gadolinium ferrite perovskite was studied in HSE06+D3 (remark: of the electrons alone, at long wavelengths), where its refractive index equals 2.26 and its birefringence equals 0.0397.

Within hybrid DFT (HSE06), trigonal ZrSeS in P3m1, no. 156 is found to have a formation energy of -1.65 eV/atom.

Within hybrid DFT (HSE06), spinel CdCr2S4 in Fd-3m is found to have a theoretical least direct gap of 2.12 eV.

Within RPBE, rock-salt rubidium bromide in Fm-3m, no. 225 is found to have a bulk modulus of 9 GPa. Measurements on it find a bulk modulus of 13 GPa (polycrystal, 298 K).